## gaseous Mg(C14H29N2Si)2 (C14H29N2Si has SMILES C[Si](C)(CN1CCCCC1)[N-]C1CCCCC1), from the crystal with space group P2/c, 4 formula units per primitive cell
rev-vdW-DF2 results
total dipole moment: 3.86 D
mean Mg-N bond length: 2.123 Å

## aqueous [Zr(C4H5NO4)(OH)2(H2O)2], distorted pentagonal bipyramidal, singlet, ligand bound by 1 amine N and 2 carboxyl O; ligand, in any protonation state: L-aspartate
B3LYP-D4/C-PCM with no outer waters results
O–H distance for the bond involving the most positive hydrogen atom: 0.972 Å
vibrational ZPE: 463.0 kJ/mol
Zr coordination number: 7